ZnCdAl2Cl8 in P1 by optB88-vdW (remark: doubtful: it includes the strain energy of another functional's geometry) → ΔHf -1.53 eV per atom
BeCu2Br4 in I-42m by HSE06 → ΔHf -0.83 eV per atom
RbSnAlF6 in P1, No. 1 by PET-MAD-S 1.6 (machine-learned potential) (remark: doubtful) → ΔHf -3.23 eV per atom
La2Sc2Si2N in I4/mmm, No. 139 by HSE06 → ΔHf -1.21 eV per atom
LiPtGa2 in Fm-3m by PBEsol → ΔHf -0.64 eV per atom
CuNi4Al5 in P4/mmm, No. 123 by r2SCAN → ΔHf -0.60 eV per atom
ScZrCuZn in P4mm, No. 99 by PBEsol → ΔHf -0.25 eV per atom
Sr2ZnPAs in P21/m by r2SCAN+D3(BJ) → ΔHf -1.08 eV per atom
Y2RhGa3 in Cm by r2SCAN → ΔHf -0.84 eV per atom
ordered Sc0.4Ga0.6N in Imm2, No. 44 by PET-MAD-S 1.6 (machine-learned potential) → ΔHf -1.11 eV per atom
ordered WS1.5Te0.5 in Pm, No. 6 by r2SCAN+rVV10 (remark: doubtful: it includes the strain energy of another functional's geometry) → ΔHf -0.72 eV per atom
NbRuPtAl in I-4m2, No. 119 by SevenNet-l3i5 (machine-learned potential) → ΔHf -0.68 eV per atom
SrPdF6 in Fm-3m, No. 225 by SevenNet-0 (machine-learned potential) → ΔHf -2.23 eV per atom
Ca6Se4S in C2, No. 5 by r2SCAN → ΔHf -2.09 eV per atom
Be2CdPbSe4 in I-4, No. 82 by PBEsol → ΔHf -0.54 eV per atom
ordered IrGa0.5Al0.5 in P4/mmm, No. 123 by r2SCAN → ΔHf -0.73 eV per atom
Hf3NbN4 in Pmm2, No. 25 by r2SCAN → ΔHf -1.44 eV per atom
La2AlPtGe2 in Pc, No. 7 by LAK (remark: doubtful: it includes the strain energy of another functional's geometry) → ΔHf -0.96 eV per atom
CaWF6 in P312 by SCAN+rVV10 → ΔHf -3.02 eV per atom
As3O4I in P4/mmm, No. 123 by MACE-MPA-0 (machine-learned potential) → ΔHf -0.77 eV per atom
LiClF6 in R-3, No. 148 by PBEsol → ΔHf -1.18 eV per atom
Rb3SeO4F in P-43m, No. 215 by PBEsol → ΔHf -1.73 eV per atom
SrAu2Zn in R-3m, No. 166 by r2SCAN+D3(BJ)-ATM → ΔHf -0.60 eV per atom
RbSnH2 in C2, No. 5 by HSE06 → ΔHf -0.10 eV per atom
SrNiZnAl2 in I4mm by PET-OMat-S (machine-learned potential) → ΔHf -0.33 eV per atom
Cd5MgSTe5 in P3m1, No. 156 by TM (remark: doubtful: it includes the strain energy of another functional's geometry) → ΔHf -0.44 eV per atom
ZrPtPdIn in F-43m, No. 216 by LDA → ΔHf -0.82 eV per atom
Sr3S2Se in P-3m1 by PBEsol → ΔHf -2.15 eV per atom
LaAlF6 in Fm-3m, No. 225 by HSE06 → ΔHf -4.03 eV per atom
SrAlSnH in P3m1, No. 156 by RPA@r2SCAN → ΔHf -0.54 eV per atom
NbMoCN in P-6m2 by r2SCAN → ΔHf -0.49 eV per atom
Ag2ZnSiTe4 in I-42m, No. 121 by r2SCAN+D4+SOC → ΔHf -0.17 eV per atom